indium(I) chloride (Cmcm), (100) surface, 8.6 Å slab by GGA-PBEsol -> valence band maximum below the vacuum level 5.06 eV
mercuric sulfate, two-dimensional crystal by MS2 -> valence band maximum below the vacuum level 7.60 eV
CdHgS2 (P3m1), (11-20) surface, 4.1 Å film by rev-vdW-DF2 -> valence band maximum below the vacuum level 6.12 eV
monoclinic chromium trichloride, two-dimensional crystal, 2L by HSE06 -> valence band maximum below the vacuum level 8.39 eV
akimotoite (MgSiO3) (R-3), (11-20) surface, 7.2 Å film by GGA-PBE -> valence band maximum below the vacuum level 6.62 eV
Zr4SeS7, sheet by HSE06@PBE -> valence band maximum below the vacuum level 6.86 eV
Sb4S3Te3 (Cm), two-dimensional crystal, 1 ML by r2SCAN+D3(BJ)-ATM (remark: doubtful) -> valence band maximum below the vacuum level 5.94 eV
CsKH2F4 (I422), (100) surface, 5.9 Å slab by GGA-PBEsol (remark: doubtful: the cells may differ in a second way, such as a distortion that only some of them made, so their differences needn't come from the stated change) -> valence band maximum below the vacuum level 7.76 eV
K3GaP2 (C2/c), (110) surface, 7.3 Å slab by HSE06@PBE -> valence band maximum below the vacuum level 3.99 eV
Sb4SeS5, two-dimensional crystal by PBEsol+D3(BJ) (remark: doubtful) -> valence band maximum below the vacuum level 5.70 eV
TiSnS4 (Imma), (110) surface, 5.0 Å slab by GGA-PBEsol -> valence band maximum below the vacuum level 6.01 eV
cadmium(II) chloride (R-3m), two-dimensional crystal, 3L by HSE06 -> valence band maximum below the vacuum level 8.88 eV
CaFCl (P63/mmc), (11-20) surface, 9.8 Å slab by PBE+D3(BJ) -> valence band maximum below the vacuum level 6.24 eV
AcN (P63mc), (10-10) surface, 7.3 Å film by r²SCAN -> valence band maximum below the vacuum level 1.99 eV
WMoSe3Te (C2/m), two-dimensional crystal, 1 ML by vdW-DF2 (remark: doubtful) -> valence band maximum below the vacuum level 5.61 eV
W4S3O5, neutral O vacancy (site 4 of 4) in a sheet, 36 atoms/cell by GGA-PBEsol (remark: doubtful) -> valence band maximum below the vacuum level 5.16 eV
silicon-I, (110) surface, film thickness: 7.7 Å, termination: H by GGA-PBEsol -> valence band maximum below the vacuum level 4.73 eV
hexagonal-diamond Ge (P63/mmc), (10-10) surface, 3.5 Å film, hydrogen-capped by GGA-PBEsol -> valence band maximum below the vacuum level 4.80 eV
Al5InGa2Se8, two-dimensional crystal by AM05 (remark: doubtful) -> valence band maximum below the vacuum level 5.69 eV
GaAlAsSb (P3m1), (11-20) surface, 6.2 Å slab by GGA-PBEsol -> valence band maximum below the vacuum level 5.07 eV
Mg2CaCl6, two-dimensional crystal by GGA-PBE -> valence band maximum below the vacuum level 8.41 eV
wurtzite magnesia (P63mc), (11-20) surface, 8.3 Å slab by HSE06+D3(BJ) -> valence band maximum below the vacuum level 6.73 eV; vs experiment: MgO (Fm-3m): ionisation energy = 6.7 eV (MIES)
GdCl3 (P63/m), (0001) surface, 8.1 Å film by r²SCAN -> valence band maximum below the vacuum level 8.49 eV
H2MnO2, sheet by HSE06 -> valence band maximum below the vacuum level 3.27 eV
Sc3AlN4 (R-3m), (11-20) surface, 6.3 Å film by GGA-PBE -> valence band maximum below the vacuum level 3.71 eV
SnCd2Se2Te (P3m1), (11-20) surface, 4.2 Å slab by GGA-PBEsol -> valence band maximum below the vacuum level 5.34 eV
bismuth antimonide (R3m), (11-20) surface, 11.2 Å slab by LAK -> valence band maximum below the vacuum level 4.44 eV
Ga2AlPAs2 (Cm), (010) surface, 4.0 Å film by GGA-PBEsol -> valence band maximum below the vacuum level 5.48 eV
GaAl4P5 (Imm2), (100) surface, 5.8 Å slab by GGA-PBE -> valence band maximum below the vacuum level 5.55 eV
BiCuSeO (P4/nmm), (100) surface, 7.8 Å slab by TPSS -> valence band maximum below the vacuum level 4.17 eV
cubic zirconium oxysulfide, (001) surface, 8.5 Å slab by HSE06@PBE -> valence band maximum below the vacuum level 5.42 eV
PbZnTe2 (P63mc), two-dimensional crystal, 2L by HSE06 (remark: doubtful) -> valence band maximum below the vacuum level 5.28 eV